{"compound": "hafnium zirconate", "space_group": "Pc, #7", "system": "H–Al complex (Hᵢ–Al(Zr)), total magnetization (μB): 1 for q = -1, 0 for q = -2, metastable minimum for q = -1", "method": "DD-r2SCAN", "remark": "one charge is never the lowest (negative U); the host also self-traps holes; such barriers missed their lab check, and real ones can be far lower", "classical capture barrier from the configuration-coordinate curves (hole capture at charge -2) [eV]": 0.26, "Marcus capture barrier (hole capture at charge -2) [eV]": 0.05}
{"compound": "4H-carborundum", "system": "Fe dopant on a Si site (Fe(Si)), at a hexagonal (h) Si lattice site, total spin moment 4 μB in the 0 charge state and 5 μB in the -1 charge state", "method": "DFT-r2SCAN", "remark": "from an extrapolated curve; such barriers missed their lab check, and real ones can be far lower", "classical capture barrier from the configuration-coordinate curves (hole capture at charge -1) [eV]": 0.48}